First-principles data

[r2SCAN with semicore states] amorphous InGaZnO4 (cooled at 270 K/ps), O atom (bonded to 1 In, 1 Ga and 1 Zn at 1.84 to 2.05 Å), defect-free, quenched sample 8 (remark: such values missed their lab check; a learned potential made the glass): oxygen-17 quadrupolar coupling C_Q = 3.26 MHz
[HSE06 on r2SCAN geometries] non-crystalline In–Ga–Zn oxide with [In]:[Ga]:[Zn] = 1:3:2, O atom (bonded to 1 In, 2 Ga and 1 Zn; 3.66 Å from the defect) at interstitial H (charge +1; as a hydroxyl; nearest metals Ga at 2.4 Å, Zn at 2.5 Å, Zn at 2.8 Å, Zn at 2.9 Å and Zn at 2.9 Å) (remark: such values missed their lab check; a learned potential made the glass): oxygen-17 quadrupolar coupling C_Q = 3.07 MHz
[HSE06 on r2SCAN geometries] amorphous In-Ga-Zn oxide (In:Ga:Zn = 1:2:1), O atom (bonded to 2 In and 1 Zn; 2.61 Å from the defect) at interstitial H (charge +1; as a hydroxyl; nearest metals Zn at 2.5 Å, Zn at 2.5 Å, Zn at 2.5 Å, Ga at 3.2 Å and Ga at 3.2 Å) (remark: such values missed their lab check; a learned potential made the glass): oxygen-17 quadrupolar coupling C_Q = 5.95 MHz